{"formula": "previously adsorbate-free noncrystalline Al₂O₃ surface in which 9.9 oxygen atoms per nm² have been exchanged for sulfur", "case": "1.11 nm² supercell", "xc": "r2SCAN+rVV10", "remark": "a rebuilt layer, which a real surface needn't reach; from a provisional projection; one patch of a glass that a learned potential made; the slab may be too thin", "⟨ICOHP⟩ of intact Al–O back bonds, before modification, surface Al sites taking up 1 added S [eV]": -5.69, "final-state average ICOHP of the unbroken back bonds to O of surface Al atoms having 1 added S neighbors [eV]": -5.23}